Relaxed structures from a DFT study of Er on Ta's site in Ta2O5 (C2/c)

They can include metastable forms and reference structures, such as a clean host or a free molecule. Learned potentials proposed many of the starting structures, and made any amorphous part.

A periodic cell (ErO50Ta19, net moment 2 μB), relaxed in DD-RSH-CAM with forces of up to 0.14 eV/Å left:
70
Lattice="6.4114 -7.3006 0.0282 -7.7548 -2.4335 5.341 -5.068 -7.3006 -5.3974" pbc="T T T"
Ta -0.995 -13.305 -4.132
O -5.667 -7.042 -4.114
Ta -3.654 -10.847 -3.952
Er -3.61 -6.158 -3.868
O -1.758 -10.066 -3.38
O -1.824 -14.908 -3.342
O 2.008 -11.77 -2.774
O -4.24 -9.378 -2.838
O -0.795 -12.416 -2.568
O -7.208 -9.967 -2.604
O -0.834 -7.537 -2.608
O -3.268 -11.755 -2.067
O 3.151 -9.379 -2.002
O -3.268 -6.979 -1.826
Ta -7.847 -8.514 -1.482
Ta -4.229 -13.286 -1.369
Ta -1.41 -10.889 -1.432
O -6.068 -7.819 -1.4
Ta -1.441 -6.076 -1.398
O -6.047 -12.753 -1.342
O 0.336 -10.223 -1.274
Ta 2.108 -6.098 -1.298
O 0.346 -5.425 -1.315
Ta 2.124 -10.922 -1.231
Ta -4.296 -8.5 -1.202
O -2.555 -14.302 -0.677
O -8.814 -11.895 -0.744
O -2.441 -9.394 -0.671
O 3.929 -6.956 -0.672
O -2.456 -4.528 -0.66
O -5.014 -14.919 -0.469
O 1.457 -2.709 -0.155
O -4.922 -10.013 -0.133
O 1.49 -7.568 -0.128
O -4.922 -5.114 -0.114
O -7.793 -14.423 0.094
O -1.486 -11.923 0.058
O -7.827 -9.465 0.061
O -1.48 -2.201 0.078
O -1.426 -7.041 0.154
O -10.232 -10.21 0.504
O -3.966 -12.534 0.642
O -3.955 -7.653 0.697
O 2.413 -5.164 0.678
O -3.941 -2.741 0.715
Ta -8.522 -10.956 1.194
Ta -8.536 -6.084 1.24
Ta -2.14 -3.662 1.249
O -6.722 -11.629 1.287
Ta -2.114 -8.529 1.255
O -6.74 -6.734 1.294
Ta -4.958 -11 1.419
O -0.332 -9.195 1.373
Ta 1.433 -8.515 1.437
Ta -4.967 -6.08 1.427
O -0.337 -4.266 1.384
O -3.129 -10.056 2.005
O -3.087 -5.215 2.016
O -9.445 -7.557 2.071
O -5.644 -9.486 2.509
O 0.832 -6.943 2.48
O -5.576 -4.623 2.549
O -8.512 -5.05 2.737
O -2.121 -7.578 2.803
O -4.636 -2.074 3.331
O -4.607 -6.989 3.355
Ta -2.788 -10.923 3.939
Ta -2.767 -6.111 3.94
O -0.992 -10.27 4.084
Ta -5.62 -3.622 4.098
